compound  symmetry  system  method  remark  isotropic component of the ⁹¹Zr hyperfine tensor [MHz]
monoclinic ZrO2  P21/c  Ge on Zr's site next to Sc on Zr's site, charge 0, spin 1/2, about C1 symmetry, nucleus: Zr with 7 O at 2.08 to 2.22 Å, 3.17 Å from the atom with the most spin  DD-PBE0 on HSE06 geometries  a lower, rearranged state exists; the isotropic part is numerically unsure by about 3 MHz; the isotropic part lacks core polarization  4.92